Formula & Symmetry & Case & Theory & Remark & Result \\
\hline
Zn8SeTe7 & P3m1 & neutral H interstitial, 48-atom cell & LDA & doubtful: the moment doesn't fit the electron count, so bands are partly filled on this k-mesh & calculated largest gap near E$_{F}$ 1.133 eV; calculated E$_{gap}$ (HOMO-LUMO) 0.000 eV \\
Sc$_{4}$InGa$_{3}$N$_{8}$ & P3m1, #156 & - & r2SCAN & - & lattice parameter a 3.396 Å; cell length c 21.46 Å \\
HfCo$_{2}$Ga$_{5}$ & I4/mmm, #139 & - & PBEsol & - & heat of formation -0.40 eV per atom \\
Hf$_{5}$Nb$_{3}$CN$_{7}$ & Pm, #6 & neutral niobium vacancy defect (site 3 of 3), 32-atom cell, chemical potentials of the pure elements & PBEsol & - & defect formation energy 1.04 eV \\